{"formula": "H2* + I* → HI* + H* step on the Si-terminated (112) facet of tetragonal MoSi2", "xc": "harmonic transition-state theory on r2SCAN+rVV10//rev-vdW-DF2", "remark": "the same calculation in rev-vdW-DF2 missed its lab check on barriers", "log10 of the forward rate constant in s⁻¹ at 200 °C, per site at unit coverages": 1.3, "log10 of the forward rate constant in s⁻¹ at 300 °C, per site at unit coverages": 2.7, "log10 of the forward rate constant in s⁻¹ at 400 °C, per site at unit coverages": 3.6, "base-10 logarithm of the per-site reverse rate constant in s⁻¹ at 300 °C and unit coverages": 12.0}
{"formula": "WC", "sg": "P-6m2", "case": "silver replacing tungsten, chemical potentials bounded by the elemental phases or spontaneous vacancy formation, competing compounds not considered", "xc": "DFT (r2SCAN)", "remark": "not checked against measurements", "Ag impurity formation energy in the W-rich limit, referenced to bulk Ag [eV]": 5.84, "Ag impurity formation energy in the C-rich limit, referenced to bulk Ag [eV]": 5.38}